Computed values

Q: What does GGA-PBEsol give for Rb2TeO3 (C2/m) ((010)-plane biaxial strain: +1%)?
A: The longest center-to-vertex distance in the O coordination polyhedron is 1.874 Å and the strain component in the direction normal to (010) is -0.649 %.

Task: estimate the MACE-MPA-0 (machine-learned potential) result for InAsO4 (Cmmm).
Answer: volume per atom 11.5 A^3/atom

Q: What does PET-OMAD-S+D3(BJ) (machine-learned potential) give for NaLiNb2O6 (sodium lithium niobium oxide) (R3) ((11-20)-plane biaxial strain: +0.8%)?
A: The strain energy is 0.984 meV/atom and the mean in-plane normal stress in the tension-positive convention is 1.765 GPa.

Task: estimate the rev-vdW-DF2 result for Al2CTe (R3m) (sheared by +4.5% between the [1-100] and [0001] axes).
Answer: minimum optical phonon frequency ω_min at the Γ point (imaginary modes negative) 108.4 1/cm

Task: estimate the GGA-PBE result for In2Ga2AlSb5 (R3m) (+1.5% biaxial strain in the (0001) plane, other dimensions held).
Answer: strain energy 4.450 meV/atom and mean in-plane normal stress in the tension-positive convention 1.410 GPa

Q: What does PET-OMat-S (machine-learned potential) give for 3C-SiC ((111)-plane biaxial strain: +1%)?
A: The minimum optical phonon frequency ω_min at the Γ point (imaginary modes negative) is 756.5 1/cm.

Task: estimate the GGA-PBE result for Pb2HfTiO6 (lead hafnium titanium oxide) (Pmm2) (+1.5% uniaxial strain parallel to [010]).
Answer: strain energy 1.613 meV/atom and uniaxial stress σ (positive in tension) 2.571 GPa

Task: estimate the GGA-PBE result for L12 Cu3Pd (remark: doubtful).
Answer: avg. Fermi velocity v_F 7.169 10⁵ m/s